- Sc-doped GaP (F-43m, 7.7×10²⁰ cm⁻³, 3.12% of Ga sites substituted), periodically repeated neutral dopants, lattice constants fixed at the undoped r2SCAN values, no SOC: HSE06 on r2SCAN geometries (remark: this method missed its lab check) theoretical ΔEg on doping (host-like band edges) -0.027 eV
- amorphous oxide of In and Zn in the atomic ratio 1:1, O vacancy holding one H (charge 0; as H on metal; the missing O was bonded to 1 In and 2 Zn; nearest metals Zn at 1.8 Å, Zn at 1.9 Å, In at 2.7 Å, Zn at 3.2 Å and Zn at 3.7 Å): LAK on r2SCAN geometries (remark: not checked against measurements; a learned potential made the glass; this form is never the stable one in HSE06) RMS field spread σB of the whole In, Ga and H EPR hyperfine pattern about its center of gravity 3.9 mT, standard deviation σ of the entire In, Ga and H hyperfine pattern in ESR after removing the nucleus with the largest contribution 2.8 mT, effective fraction of the ~160-atom cell over which the spin is delocalised (participation ratio) 0.041
- W [Pm-3n], He trapped at a vacancy, the lowest of the inequivalent W sites: PBEsol on rescaled r2SCAN geometries (remark: not checked against measurements) base-10 logarithm of the number of vacancies per host atom needed to bind half of the helium atoms at 100 °C -50.3, base-10 logarithm of the number of vacancies per host atom needed to bind half of the helium atoms at 400 °C -27.5, base-10 logarithm of the number of vacancies per host atom needed to bind half of the helium atoms at 800 °C -16.8
- ordinary-density a-SiO2 constructed with a bond-switching algorithm, one NO molecule, most stable site in a single supercell, center 3.14 Å from the nearest unperturbed host atom, shortest guest–host distance d(N–O) = 3.05 Å: r2SCAN+rVV10 (remark: not checked against measurements; the glass is a bond-switching model; the search can miss sites where the gas takes an electron or reacts) solution energy E_sol (gas-phase reference, negative = bound) -0.36 eV, zero-point correction to the dissolution energy 0.02 eV
- Ni2Al3 [No. 164], freestanding 0.74-nm-diameter nanowire oriented along the [10-10] direction, 22 atoms per unit cell, composition Al14Ni8: r2SCAN meta-GGA (remark: partly reconstructed from the ideal cut; a lower structure may have been missed) broadened density of states at the Fermi level (EF in the band gap) 0.151 states/(eV atom)
- [Ce(C3H6NO2)(H2O)6]²⁺ in aqueous solution, distorted dodecahedral, doublet, ligand bound by 2 carboxyl O; ligand, in any protonation state: β-alaninate: ωB97M-V/SMD//B3LYP-D4 with no outer waters IAO-derived charge on the cerium atom 1.53 e, intrinsic atomic orbital charge on the β-alaninate ligand -0.44 e, IAO group charge averaged over the water ligands 0.15 e, partial charge on the most positive H atom from intrinsic atomic orbital analysis 0.431 e, spin population on Ce 1.01
- hydroxylated wurtzite ZnO(0001) with 5.6×10¹⁴ cm⁻² bridging OH groups, reaction OH* + H2O2 → OOH* + H2O (surface group's replacement), 1.08 nm² surface cell: HSE06-D3(BJ)//r2SCAN+rVV10 (remark: not checked against measurements; the polar slab has an unscreened field) binding energy before reaction (negative if bound) -1.53 eV
- clean Ta(110) surface, band of the C-H stretch of CH bonded to two C and two Ta (4 modes per cell) at the reacting site after the step RuCp2 → Ru(C5H5)* + C5H5*, cell area 1.2 nm²: r2SCAN+rVV10 (remark: such values missed their lab check in r2SCAN+rVV10; the product may have lower forms) intensity-weighted mean harmonic frequency 3061 1/cm, anharmonic frequency (Morse estimate) 2925 1/cm, ω_harm (D in place of H) 2253 1/cm
- amorphous oxide of In and Zn in the atomic ratio 2:1, O atom (bonded to 3 In and 1 Zn at 2.09 to 2.38 Å), quenched sample no. 7, free of defects: HSE06 on r2SCAN geometries (remark: such values missed their lab check; a learned potential made the glass) ¹⁷O quadrupole coupling constant (C_Q) 4.06 MHz
- fluorinated bixbyite In2O3(111) with 3.4 F/nm², reaction In(tfac)3* → In vacancy + In(tfac)3(g) (tfac = trifluoroacetylacetonate) at a top In atom (originally bonded to 3 O and 3 F), 1.78 nm² surface cell: rev-vdW-DF2//r2SCAN+rVV10 (remark: not checked against measurements; a state may be metastable) energy to desorb the etch product 2.09 eV
- a parallel bilayer of GaSe-type AlS on GaS in AbbA BccB stacking, sites lettered from the bottom, anions in capitals, strained to a common lattice: r2SCAN+rVV10 (remark: not checked against measurements) vertical distance between the nearest atomic planes of adjacent layers 3.231 Å, out-of-plane potential difference (top minus bottom, in vacuum) 28.2 mV, wavenumber of the rigid-layer shear mode 17.8 1/cm, rigid-layer LBM frequency 34.4 1/cm, bottom-to-top interlayer electron transfer Δn -0.48 ×10¹² cm⁻²
- monoclinic Ga2O3, Hf_Ga-Mg_Ga pair, global-minimum configuration found for each charge state: DD-r2SCAN (remark: not checked against measurements) trap level Et − Ev (0/+) 1.25 eV, pressure dependence of the (+1/0) level above EV, d(ET − EV)/dP -8 meV/GPa, pressure dependence of the (+1/0) level depth below EC, d(EC − ET)/dP 53 meV/GPa
- Al substituting for Hf at the 180° domain wall on (010) in ferroelectric orthorhombic (Pca2_1) Hf0.5Zr0.5O2, polar layers in register with the tetragonal pattern kept, cation planes alternating along c, -2% biaxial strain normal to the polar axis, -1 charge state, defect at non-polar parent-cell coordinates (0, 0, 0), one defect per 53 Å² wall area: r2SCAN+rVV10 (remark: not checked against measurements; uncorrected for its images' field, which can attract the wall) magnitude of the defect energy difference between the two domains 0.003 eV
- zinc-blende GaAs [F-43m], Ir on Ga's site, charge +1, 1 unpaired electron, no free-carrier scattering, 1e20 defects/cm³: HSE06 (partly with r2SCAN force constants) + T-matrix and Boltzmann transport (remark: the same calculation in r2SCAN missed its lab check on dopants that give free carriers; the defect's scattering is probably a little low; leaves out scattering by the defect's spin or reorientation; rough, as its electronic state depends on the k-points) average defect scattering rate of 0.5 THz phonons from the force-constant difference alone 1.9 ns⁻¹, average defect scattering rate of 1 THz phonons from the force-constant difference alone 330 ns⁻¹, average defect scattering rate of 1.5 THz phonons from the force-constant difference alone 86 ns⁻¹, average defect scattering rate of 2 THz phonons from the force-constant difference alone 45 ns⁻¹, average defect scattering rate of 3 THz phonons from the force-constant difference alone 54 ns⁻¹, average defect scattering rate of 4 THz phonons from the force-constant difference alone 8.7 ns⁻¹
- Σ9 (221)[1-10] symmetric tilt GB in fcc Al with substitutional Ga, 1 Ga per 0.48 nm² of GB, tension ⊥ GB, 0 K, fixed lateral cell, 80-site bicrystal, min. lateral size 5.6 Å, GB–GB distance 14 Å: DFT (PBEsol) (remark: not checked against measurements; a rearranged structure's, as it gave way in part first, so it may depend much on the loading steps; usually a few % past an instability) σ_ideal (peak normal tensile stress) 9.7 GPa
- amorphous 3:2:1 indium-gallium-zinc oxide, Ga atom (bonded to 5 O at 1.87 to 2.05 Å), quenched sample no. 7, free of defects: r2SCAN meta-GGA (remark: such values missed their lab check; a learned potential made the glass) ⁷¹Ga NMR quadrupolar coupling parameter C_Q -15.3 MHz, EFG asymmetry parameter η 0.89